First-principles data

triclinic FMn5O9 (P1), at 300 K
functional: r2SCAN+U+rVV10
frequency at which the normalised accumulated lattice thermal conductivity for 100 nm crystallites reaches 50%: 133 1/cm
frequency at which the normalised accumulated lattice thermal conductivity for 100 nm crystallites reaches 90%: 266 1/cm